DFT results

We ran ωB97M-V/SMD//B3LYP-D4 on the aqueous Si-Si cleavage reaction between HF and the SiH(SiH3)2-SiH3 cluster model of silicon (3 additional explicit H₂O, etchant at 1 mol L⁻¹, alternative pathway (associative) rather than the lowest found) (remark: this method missed its lab check) and found that its maximum Gibbs energy rise from the reactants or any minimum to a later transition state at 25 °C is 119.9 kJ/mol.

When Ge–O bond cleavage in Ge(OH)3-OGeH3 (a cluster model of GeO2) by HF2⁻ in aqueous solution (explicit solvation by 3 further H2O, 1 mol dm⁻³ etchant, by an associative mechanism) is calculated with PBE0-D3(BJ)/SMD//B3LYP-D4 (remark: this method missed its lab check), the maximum Gibbs energy rise from the reactants or any minimum to a later transition state at 25 °C is 41.7 kJ/mol and the log10 of the pseudo-first-order Eyring rate constant per bond in s⁻¹ at 25 °C and 1 mol/L etchant is 5.5.